DFT results

HISS gives Mg_Si in 4H-CSi (on the quasi-cubic site of Si, net spin 1 μB at charge -1 and 0 μB at charge -2) a configuration-coordinate difference ΔQ between the q = -1 and q = -2 equilibrium geometries of 0.85 amu^½ Å and a largest atomic displacement between the -1 and -2 charge states of 0.08 Å.
DD-r2SCAN gives Hf_C in diamond (C) (net spin 0 μB at charge 0 and 1 μB at charge -1) a configuration-coordinate difference ΔQ between the q = 0 and q = -1 equilibrium geometries of 5.85 amu^½ Å and a largest atomic displacement between the 0 and -1 charge states of 0.41 Å.